- the reaction Ru(C2H4)* → Ru* + C2H4* on Ru(0001): rev-vdW-DF2 Ru-C bond length in the transition state (breaking bond) 2.25 Å, modulus of the imaginary harmonic frequency of the transition structure on a rigid slab 90 cm⁻¹, net atomic Bader charges summed over the adsorbate in the transition state -0.30 e, zero-point energy correction to the forward activation energy -0.02 eV